| Compound | Space group | Case | Functional | Remark | Result | observed |
|---|---|---|---|---|---|---|
| DyAgCu3Au | R3m | - | GAM | doubtful | N(E) within ~0.2 eV of EF 1.837 states/eV per atom | - |
| hexagonal xenon (Xe) | P63/mmc | at 4 GPa | PBEsol+D3 | - | calculated lowest direct band-gap energy E_dir 6.285 eV | Xe (solid, Fm-3m) at ambient pressure: band gap 9.28 eV (exciton absorption spectrum) |
| MgZrTe2 | P63/mmc | at 1 GPa | HSE06 | - | calculated electronic band gap 0.50 eV | - |
| rhombohedral Mo3W3Si2 | R32 | - | HSE06 | - | N(E) within ~0.2 eV of EF 0.324 states/eV per atom | - |
| orthorhombic Ca3ScNP2 | Immm | - | PBEsol | - | formation energy from the elements -1.31 eV per atom | - |
| hexagonal LaZnIn | P63mc | - | PBEsol | - | unit-cell parameter a 4.733 Å; unit-cell edge length c 7.650 Å; crystallographic density Dx 7.141 g/cc; mean nearest-neighbor separation 2.906 Å | - |
| C18H14O2S2 | P-1 | at 1 GPa | rVV10 | - | lowest q = 0 optical phonon frequency ν_opt (minus sign if imaginary) 59.93 cm⁻¹ | - |
| tetragonal Co4Ga3Ge | P4/mmm | at 10 GPa | r2SCAN | - | net magnetization 0.26 μB per atom | - |